Computed values

hydroxylated α-cristobalite SiO2(101) with 4.9 single silanols per nm², reaction O-Sn(NMe2)3* + OH → O-Sn(NMe2)2(NMeCH2)* + H2O (hydrogen abstraction by a radical; following O-H* + Sn(NMe2)4 → O-Sn(NMe2)3* + HNMe2; the grafted Sn is bonded to one O of the surface), A = 1.63 nm² per surface cell by r2SCAN+rVV10 (remark: not checked against measurements) => E(separated products) − E(separated reactants) -1.28 eV, energy of the separated products relative to the separated reactants, at the best site found -1.60 eV, reaction energy ΔE, separated reactants → adsorbed products (before desorption) -1.83 eV, energy needed to release the adsorbed product into the gas phase 0.56 eV
I atom elimination from SiCl2BrI upon gas-phase electron capture to leave the SiCl2Br⁻ anion by r2SCAN-D4//ωB97X-D3(BJ) (remark: not checked against measurements) => thermodynamic threshold (T = 0 K) 0.14 eV
C15 Laves phase BaPd2 (space group Fd-3m), r2SCAN structure by PBEsol + Boltzmann transport with a constant relaxation time (remark: the same calculation in r2SCAN missed its lab check on Hall coefficients for a constant mean free path; the mean Hall coefficient's sign depends on the scattering that is assumed) => ordinary R_H at 295 K (low-field limit, negative if electron-like) 8.20 ×10⁻¹⁰ m³/C
amorphous InGaZnO4 with 6.9 OH per nm², etch step *In + *OH + HCl(g) → *In-Cl + H2O(g) (HCl turning OH into H2O, with its Cl going to In), 1.16 nm² cell by r2SCAN+rVV10 (remark: one patch of a glass that a learned potential made; the surface is metastable, as it has a lower form) => change in zero-point energy on adsorption, before reaction 0.06 eV, reaction ZPE change, ΔZPE_rxn (separated products minus separated reactants) 0.05 eV
Ir(111)/W(110)/Ir(111) heterostructure (fcc/bcc/fcc, 4 atomic planes of W), lowest layer named first, shared in-plane supercell holding 15:14:15 surface cells, peak strain 1.8%, angle between close-packed rows across the lower interface 11°, across the upper 11°, metal on both sides oriented alike by r2SCAN (remark: an idealized interface) => interplanar spacing across the interface between W and the upper Ir 2.29 Å, shortest W–Ir bond length at the upper W/Ir interface 2.48 Å
a-In–Ga–Zn–O with cation ratio In:Ga:Zn = 2:3:1, In atom (bonded to 6 O at 2.09 to 2.37 Å), defect-free, melt-quenched sample 2 by LAK on r2SCAN geometries (remark: such values missed their lab check, which had only other elements; a learned potential made the glass) => ¹¹⁵In quadrupolar coupling constant C_Q 298 MHz
reaction Ru(EtCp)(dmpd)* → Ru(EtCp)* + dmpd* on Ru(0001) precovered with 5.0 H per nm², 1.59 nm² cell, dmpd: 2,4-dimethylpentadienyl by harmonic transition-state theory on optB88-vdW//rev-vdW-DF2 (remark: the same calculation in rev-vdW-DF2 missed its lab check on clean surfaces' barriers; the search may have missed a lower arrangement of the layer; DFT didn't follow the whole path; may be too fast, as any rise to the separated fragments isn't counted) => log10(k_f/s⁻¹) at 200 °C 6.2, log10(k_f/s⁻¹) at 300 °C 7.3, log10(k_f/s⁻¹) at 400 °C 8.2
initially bare amorphous Al2O3, after adsorbing 5.4 HF per nm², 1.11 nm² cell by r2SCAN+rVV10 (remark: a rebuilt layer, which a real surface needn't reach; one patch of a glass that a learned potential made; the slab may be too thin) => q_F from Bader charge analysis, averaged over added F with 2 Al in the first coordination shell -0.92 e, mean F-Al bond distance for added F coordinated to 2 Al 1.955 Å
chlorinated monoclinic HfO2(-111), with 9.2 Cl per nm², reaction Hf(tfac)* + 3 Cl* → Hf vacancy + HfCl3(tfac)(g) (tfac = trifluoroacetylacetonate) at a top Hf atom (originally bonded to 4 O and 3 Cl), 1.31 nm² cell by HSE06-D3(BJ)//r2SCAN+rVV10 (remark: not checked against measurements; includes the strain of a crowded layer; may include a rearrangement of the surface) => desorption energy (E_des) of the etch product 2.43 eV
bare Cu(100), ordered monolayer of the sulfonic acid C12H26O3S (R-SO3H → RSO3* + ½ H2, R = dodecyl), 3.94 molecules per nm², 1 per cell by rev-vdW-DF2 => tail gauche bond count 0 per cell, average number of bonds to the surface 4 per molecule, mean bond length between adsorbate O and surface Cu 2.20 Å
Os2B3 (space group P63/mmc, No. 194), r2SCAN-relaxed structure by r2SCAN => ballistic-limit conductance per cross-sectional area, current crossing the (0001) plane 0.278 ×10¹⁵ S/m², ballistic-limit conductance per cross-sectional area, current crossing the (10-10) plane 0.489 ×10¹⁵ S/m², ballistic-limit conductance per cross-sectional area, current crossing the (11-20) plane 0.523 ×10¹⁵ S/m², ballistic-limit conductance per cross-sectional area, current crossing the (10-11) plane 0.488 ×10¹⁵ S/m²
the gas-phase dissociative ionization e⁻ + Rh(PF3) → Rh + PF3⁺ + 2 e⁻ by ωB97M-V//ωB97X-D3(BJ) (remark: not checked against measurements; a ground state's spin is unsure; an atom's spin-orbit lowering may be too small) => thermodynamic threshold (T = 0 K) 13.67 eV